Calculated properties

near-interface As_Si in SiO<sub>2</sub>/4H-SiC (polar faces), 2.5 Å into the amorphous SiO2 from interface 2, the C face, (000-1), of 4H-SiC against SiO2, at a site bonded to 1 C + 3 O | TASK (remark: one site in one model; the same calculation in HSE06 missed its lab check) | (0/-1) charge transition level above the VBM of 4H-SiC 1.86 eV
dissociation of adsorbed CHNH into adsorbed HCN and H on the Al/Ru-terminated RuAl(110) surface | optB88-vdW//rev-vdW-DF2 (remark: the same calculation in rev-vdW-DF2 missed its lab check) | transition-state energy relative to the adsorbed reactant 1.26 eV
hydroxylated m-ZrO<sub>2</sub>(001) (7.5 bridging OH/nm²) after adsorption of 3.7 HF/nm², removal of one surface atom as ZrF4(g), 1.07 nm^2 surface supercell | rev-vdW-DF2//r2SCAN+rVV10 (remark: not checked against measurements; an upper bound) | E<sub>removal</sub> (easiest site found, any ligands from the surface) 4.97 eV
Ge(100)-(2×1), with one I on each dimer atom, etch step (*Ge)2(*GeI)GeI + HI(g) → (*Ge)2GeI2 + *GeHI (HI breaking the Ge-Ge dimer bond), 1.28 nm² cell | RPBE//r2SCAN+rVV10 (remark: r2SCAN+rVV10 missed its lab check on barriers) | activation energy from the adsorbed state 2.93 eV | transition-state energy relative to the separated reactants 2.97 eV | reverse activation barrier 0.86 eV | overall energy barrier (largest rise from any state to a later one) 2.97 eV
a shorted capacitor of polar (Pca21) ZrO2 (001) between Ti-ended TiN(111) electrodes, 8 cation planes thick, rock-salt TiN strained to fit the film, abrupt single-domain model, polarization counted from cubic fluorite, with 1/2 H added for each outermost cation at its top interface | PBEsol with a finer k-mesh on r2SCAN+rVV10 geometries (remark: not checked against measurements) | up-polarity energy with respect to down polarity -0.14 J m-2
H replacing one Rh atom at a depth of 0.5 Å in Si-terminated RhSi(011) (MnP structure), b < a < c setting, H off-centre in the vacancy, vacancy formation included | rev-vdW-DF2 (remark: this method missed its lab check on pure metals; metastable, as the impurity lies lower away from the site) | defect formation energy of substitutional H at Rh site, referenced to gaseous ½ H<sub>2</sub> and elemental solid Rh 1.87 eV | E<sub>seg</sub> (vs. equivalent site 3.3 Å deep, negative when this site is preferred) -0.85 eV
ALD surface step BH<sub>3</sub>* + F* → BH<sub>2</sub>* + HF* on Ir(211) with 12.8 nm⁻² of preadsorbed F, cell cross-section 1.09 nm^2 | RPBE//rev-vdW-DF2 (remark: the layer rearranges into a higher form than its reference, and a lower one may exist) | activation barrier with respect to the separately adsorbed reactants 1.90 eV
amorphous In-Ga oxide (In:Ga = 2:1), O atom (bonded to 2 In and 1 Ga; 3.47 Å from the defect) at an O vacancy holding one H (charge +1; as H on metal; the missing O was bonded to 1 In and 2 Ga; nearest metals In at 1.6 Å, Ga at 1.9 Å, Ga at 3.2 Å, In at 3.2 Å and Ga at 3.3 Å) | r²SCAN (remark: not checked against measurements; a learned potential made the glass; includes a lasting rearrangement of the glass; without the cell's charged background, about 0.2 eV higher per unit of positive charge; with the core hole its sign may differ) | initial-state O 1s core-level binding energy shift relative to the O average in the defect-free film -0.02 eV | change in the atom's initial-state O 1s binding energy on introducing the defect -0.20 eV
zinc-blende ZnSe (No. 216), Se-site N (N<sub>Se</sub>), charge -1, atom: Zn with 1 N at 1.96 Å and 3 Se at 2.55 Å, 2.0 Å from the defect | PBEsol ΔSCF on r2SCAN geometries (remark: such values missed their lab check, which had only other elements) | Zn 2p core-electron binding energy shift (ΔCEBE) relative to the pristine lattice -0.64 eV
gaseous SiH2ClBr, name: bromochlorosilane | binary-encounter-Bethe (BEB) theory on G0W0 levels//ωB97X-D3(BJ) (remark: this method missed its lab check) | maximum total ionisation cross section by electron impact 11.4 Å²
zinc-blende GaAs (F-43m), B on Ga's site next to a vacancy of Ga, charge -2, spin 1/2, about Cs symmetry, nucleus: As with 3 Ga at 2.42 to 2.45 Å, 3.78 Å from the atom with the most spin, mean of 2 alike | PBEsol on HSE06 geometries | quadrupole coupling constant e²qQ/h of ⁷⁵As -41.3 MHz | Voronoi spin population of the atom 0.048 electrons
hydroxylated α-Al<sub>2</sub>O<sub>3</sub>(1-102) (4.1 terminal OH/nm², 4.1 bridging OH/nm²), band of the O-H stretch of hydrogen-bonded OH bonded to three Al (the highest in wavenumber of 3 such; one mode per cell) at the reacting site after the step O-H* + SiMe3(NMe2) → O-SiMe3* + HNMe2, supercell cross-section 1.2 nm² | rev-vdW-DF2 (remark: not checked against measurements; the product may have lower forms) | IR band intensity per simulation cell (electric field along the surface normal) 290 km/mol
tetragonal (P42/nmc) Hf<sub>0.75</sub>Zr<sub>0.25</sub>O<sub>2</sub>:Gd with Gd at a cation-site fraction of 12.5% and compensating V_O at an O-site fraction of 3.12%, fully relaxed, single Hf<sub>21</sub>Zr<sub>7</sub>Gd<sub>4</sub>O<sub>62</sub> SQS | r²SCAN (remark: the same calculation in r2SCAN+rVV10 missed its lab check; the tetragonal cell is distorted, and is tetragonal only on average; the cell is held, and may deform if free; linear only in small fields; nearer to cubic than to tetragonal) | mean static dielectric constant at fixed strain 28.3 | lowest principal static κ at fixed strain 25.4 | intermediate principal low-frequency dielectric constant at constant strain, ionic plus electronic 28.4 | maximum principal value of the clamped static dielectric tensor (constant strain) 31.3
an As vacancy with added H near the interface of pseudomorphic In0.5Ga0.5As on InP(001), 0.8 Å into the In0.5Ga0.5As from interface 1 | HSE06 (remark: one site in one model; not checked against measurements) | binding energy of H (positive for bound) referenced to the H interstitial 8.9 Å deep in In<sub>0.5</sub>Ga<sub>0.5</sub>As, E<sub>F</sub> at midgap of In<sub>0.5</sub>Ga<sub>0.5</sub>As 0.97 eV | energy gained by moving H from an interstitial site 8.9 Å into In<sub>0.5</sub>Ga<sub>0.5</sub>As to the bound site, E<sub>F</sub> at the conduction-band edge of In<sub>0.5</sub>Ga<sub>0.5</sub>As 1.49 eV
copper dialuminide (No. 140), vacancy-N pair (V<sub>Cu</sub>–N<sub>i</sub>) | r2SCAN + defect scattering theory (remark: not checked against measurements) | direction-averaged residual resistivity per atomic percent in the dilute limit 13.0 μΩ cm per at.% | specific residual resistivity along the a axis (dilute limit) 13.5 μΩ cm per at.% | out-of-plane (c-axis) residual resistivity per at.%, dilute limit 12.0 μΩ cm per at.%
amorphous Ta3N5, reaction Ta-N + H2S → Ta-SH + H-N of one molecule with one Ta-N bond, at one 2.06 Å bond picked for a low transition state, with the attacked Ta bonded to 6 N, and the leaving N to 3 Ta at angles of 100° and 144° to the bond | PBE0-D3(BJ) on r2SCAN+rVV10 geometries (remark: a learned potential made the glass) | theoretical supercell bandgap at the Γ point prior to insertion of the molecule 3.05 eV
the aqueous reaction HOOCCOOH + Ge(OH)3(OSiH3) → Ge(OH)3(OC(O)(C(O)(OH))) + SiH3(OH), undissociated molecules at 1 mol/L in pure water, no explicit solvent | DLPNO-CCSD(T)/CBS//B3LYP-D4 plus ωB97M-V/SMD solvation (remark: checked against only a few measurements) | free energy of reaction ΔG<sub>r</sub> (T = 25 °C) 18.2 kJ mol⁻¹
amorphous InGaZnO_x (In/Ga/Zn molar ratio 3/1/1), O atom (neighbours Zn at 1.89 Å (which has 4 O), Zn at 1.94 Å (3 O), In at 2.05 Å (4 O); 2.42 Å from the defect) at an O vacancy holding one H (charge +1; as H on metal; the missing O was bonded to 2 In and 2 Zn; nearest metals Zn at 1.9 Å, Zn at 1.9 Å, In at 2.1 Å, In at 2.5 Å and Zn at 3.7 Å) | LAK on r2SCAN geometries (remark: such values missed their lab check; a learned potential made the glass) | ¹⁷O NMR quadrupolar coupling parameter C_Q 4.91 MHz | electric-field-gradient (EFG) asymmetry η 0.72
bond cleavage in CH<sub>3</sub>OH* yielding CH<sub>2</sub>OH* and H* on the (110) facet of Mo after preadsorption of 2.3 C5H4Et per nm², cell cross-section 1.75 nm^2 | harmonic transition-state theory on optB88-vdW//rev-vdW-DF2 (remark: the same calculation in rev-vdW-DF2 missed its lab check on clean surfaces' barriers; any barrier to entering the layer is left out) | log10 of the reactive sticking coefficient at 300 °C, neglecting site blocking by the layer -5.5
bilayer of PtSSe (S-Pt-Se from the bottom) with its upper layer shifted 5/6 of the cell's long diagonal from AbC CaB stacking, sites lettered from the bottom, anions upper-case, AbC AbC at 1/3 | r2SCAN+rVV10 (remark: not checked against measurements) | relative energy with respect to AbC AbC stacking 72.14 meV per unit cell | vdW gap d<sub>vdW</sub> (atomic plane to atomic plane) 3.452 Å | out-of-plane potential difference (top minus bottom, in vacuum) 1329.3 mV
Ga dangling bond with N_3 back-bonding and an added Br, near the SiO<sub>2</sub>/GaN interface on the polar faces, depth 0.7 Å in the GaN, Ga-polar (0001) face against SiO<sub>2</sub>, interface 1 | r²SCAN (remark: one site in one model; the site was built around H, so may be tight; a lower structure may be missing; the passivant also bonds to other atoms; not checked against measurements) | bromine binding energy referenced to the free atom (Fermi energy at the GaN valence-band maximum, positive if favourable) 0.90 eV
gaseous Zr(NHMe)(NMe2)3⁺, doublet, cation of: tris(dimethylamido)(methylamido)zirconium | ωB97X-D3(BJ) | shortest Zr–N bond length (central atom to ligand) 1.998 Å | maximum centre-to-ligand Zr–N distance 2.272 Å | smallest nitrogen–zirconium–nitrogen angle 100 degrees | max. bond angle N-Zr-N 116 degrees
gaseous SbH2(iPr), name: dihydrido(isopropyl)antimony | binary-encounter-Bethe (BEB) theory on G0W0 levels//ωB97X-D3(BJ) (remark: this method missed its lab check) | maximum total ionisation cross section by electron impact 14.8 Å²
α-cristobalite SiO<sub>2</sub>(101) surface with 4.9 single silanol groups per nm², O atom (in ClHO2V; bonded to H and V; accepting an H bond from O, donating an H bond to O) of the adsorbed product of the step O-VOCl2* + H2O → O-VOCl(OH)* + HCl (earlier: VOCl3 binds at O-H and loses Cl as HCl), coverage = 0.61/nm2 | r2SCAN on r2SCAN+rVV10 geometries (remark: the product may have lower forms) | initial-state Bader charge of O (no core hole) -1.13 e | atoms-in-molecules (AIM) charge on O with the core vacancy present and its charge counted -0.75 e | increase in the adsorbate's Bader electron population with the core hole (an overestimate of the charge transfer) 0.21